{"formula": "WSe2 on GeH", "xc": "r²SCAN+rVV10 with HSE06 band edges", "remark": "this method failed a lab check: barrier for holes", "hole barrier from the lower sheet into the upper [eV]": 0.125}